First-principles data

- Li9Ir4Ga5 (space group P-3m1): r²SCAN net moment 0.0 μB per atom
- BiCdO₂Br (space group P2₁/m): vdW-DF3-opt2 net moment 0.0 μB per atom